Within r2SCAN with semicore states, a Ga atom (bonded to 4 O at 1.80 to 1.94 Å) in amorphous Ga-Zn-O with Ga:Zn = 5:1 (undefected host, quenched structure no. 7) (remark: such values missed their lab check; a learned potential made the glass) is found to have a quadrupole coupling C_Q of ⁷¹Ga of 27.1 MHz.
Within LAK on r2SCAN geometries, a Ga atom (neighbours O at 1.90, 1.94, 1.95, 2.17 and 2.33 Å; H at 1.58 Å; nearest metal Ga at 2.96 Å; 1.58 Å from the defect) at an O vacancy holding one H (charge -1; as H on metal; the missing O was bonded to 4 Ga; nearest metals Ga at 1.4 Å, Ga at 1.8 Å, Ga at 2.3 Å, Ga at 2.5 Å and Ga at 3.3 Å) in amorphous In-Ga oxide (In:Ga = 1:5) (remark: such values missed their lab check; a learned potential made the glass; it may ionize in a larger cell; metals trap two of the electrons, and in HSE06 such forms are almost never as stable as charge +1) is found to have a quadrupole coupling C_Q of ⁷¹Ga of -33.2 MHz and a field-gradient asymmetry η of 0.08.
Within HSE06 on r2SCAN geometries, a Ga atom (with a share of the trapped electrons; neighbours O at 1.86, 1.93 and 2.08 Å; nearest metal Ga at 2.42 Å; 3.12 Å from the defect) at an O vacancy holding one H (charge -1; as H on metal; the missing O was bonded to 2 Ga; nearest metals Ga at 1.9 Å, Ga at 2.3 Å, Zn at 2.6 Å, Ga at 2.9 Å and Zn at 3.0 Å) in amorphous In-Ga-Zn oxide (In:Ga:Zn = 1:4:1) (remark: such values missed their lab check; a learned potential made the glass; metals trap two of the electrons, and in HSE06 such forms are almost never as stable as charge +1) is found to have a quadrupole coupling C_Q of ⁷¹Ga of 36.3 MHz and a field-gradient asymmetry η of 0.36.
A Ga atom (neighbours O at 1.84, 1.88 and 1.90 Å; H at 1.51 Å; nearest metal In at 2.85 Å; 1.51 Å from the defect) at an O vacancy holding one H (charge -1; as H on metal; the missing O was bonded to 1 In and 2 Ga; nearest metals Ga at 1.7 Å, Ga at 1.9 Å, In at 2.2 Å, In at 3.2 Å and Ga at 3.5 Å) in amorphous In-Ga-O with In:Ga = 1:2 was studied in r²SCAN (remark: such values missed their lab check; a learned potential made the glass; the structure isn't a minimum in HSE06; metals trap two of the electrons, and in HSE06 such forms are almost never as stable as charge +1), where its quadrupole coupling C_Q of ⁷¹Ga equals -34.2 MHz and its field-gradient asymmetry η equals 0.24.
Within LAK on r2SCAN geometries, a Ga atom (bonded to 5 O at 1.88 to 2.02 Å) in Ga2O3 (amorphous) (undefected host, quenched structure no. 8) (remark: such values missed their lab check; a learned potential made the glass; the sign means little, as η is near 1) is found to have a quadrupole coupling C_Q of ⁷¹Ga of 12.5 MHz.